DFT results

With r²SCAN molecular dynamics, we obtain for the recoil ejection of Ni from the surface of bare Ni(111) (kick along the outward normal to the Ni atom, which has 9 Ni-Ni bonds to the surface and is outermost, 0.62 nm² cell at 0 K, one trajectory after a recoil of 6.479 eV) a force pulling the Ni back (at 119.49 fs) of 0.71 eV/Å and a force pulling the Ni back (at 159.71 fs) of 0.39 eV/Å.